Calculated properties

IGZO (space group P2/m), defect pair of a silicon atom occupying a gallium lattice site and an oxygen monovacancy, Ga and Zn ordered in rows, charge +1, on the O site with 2 Ga at 1.88 to 2.15 Å and 2 Zn at 1.97 Å, atom: O with 1 Si at 1.63 Å and 2 Zn at 2.05 to 2.06 Å, 1.6 Å from the defect; HSE06 ΔSCF on r2SCAN geometries (remark: such values missed their lab check); O 1s binding energy shift with respect to the corresponding site in the pristine bulk 0.99 eV; O 1s BE shift referenced to the mean over O sites in the pristine host 1.05 eV
trimethylsilylated α-cristobalite SiO2(101) (2.4 OSiMe3/nm², 2.4 OH/nm²), O atom (in CH2O2; bonded to C, and to Si of the surface; accepting an H bond from O) of reacted HCOOH (turned into C2H5O2 (with CH3 from the slab, on Si)), adsorbed at an areal density of 0.61/nm²; HSE06 ΔSCF on r2SCAN+rVV10 geometries (remark: not checked against measurements; one of several forms of this termination; other products may be lower); O 1s core-level shift with respect to C-bound O in gaseous HCOOH -1.89 eV